Calculations on LuCuOS (Cmme, orthorhombic) with DFT-PBEsol yield a lowest optical phonon at the zone centre (negative if imaginary) of -42.85 cm⁻¹.

Calculations on LaZrCo₂Si₂ (P3̄m1, trigonal) (-3% biaxial strain in the (0001) plane) with SevenNet-l3i5 (machine-learned potential) yield a volume of 17.1 Å³ per atom.

Calculations on Li₃SbS₄ (P4̄3m, cubic) (+1% biaxial strain in the (001) plane, other dimensions held) with SCAN+rVV10 yield an energy relative to the unstrained cell of 0.841 meV/atom and a mean in-plane stress, positive in tension of 0.845 GPa.

Calculations on K₂SnBr₄ (C2/m, monoclinic) with DFT-PBEsol yield a static permittivity of 14.9.

With SevenNet-0 (machine-learned potential), we obtain for LiSr₂CuO₄ (P4/mmm, tetragonal) an elastic constant C44 of 36.18 GPa, a Poisson's ratio (Hill average) of 0.280, a longitudinal speed of sound in a polycrystal of 5.569 km/s, a transverse speed of sound in a polycrystal of 3.080 km/s and an elastic Debye temperature of 428.4 K.

With PET-MAD-S 1.6+D3(BJ) (machine-learned potential), we obtain for CsAsTe2 (R3m) (remark: without LO-TO splitting) a top optical phonon of 181 cm⁻¹.

With DFT-PBEsol, we obtain for Mg₆IrCu₂ (P3̄m1, trigonal) a bulk modulus of 66 GPa.

With hybrid DFT (HSE06), we obtain for CdIn2SnN4 (I-42m) a calculated smallest direct gap of 0.600 eV and a hole mass (harmonic mean over directions) of 0.194 m_e.

Calculations on alpha-SnS (Pnma) (+2.4% biaxial strain in the (010) plane, other dimensions held) with PET-OMat-S (machine-learned potential) yield a lowest optical phonon at the zone centre (negative if imaginary) of 25.91 cm⁻¹.

With SevenNet-0 (machine-learned potential), we obtain for SbRhF₆ (R3̄, rhombohedral) a lowest optical phonon at the zone centre (negative if imaginary) of 108.9 cm⁻¹.

Calculations on Sc₆Ga₂N (Fm3̄m, cubic) with PET-OMAD-S (machine-learned potential) yield a longitudinal speed of sound in a polycrystal of 5.942 km/s, a transverse speed of sound in a polycrystal of 3.523 km/s and an elastic Debye temperature of 440.9 K.

With hybrid DFT (HSE06), we obtain for Lu2AlSn3O6 (C2/m) a calculated band gap of 0.00 eV.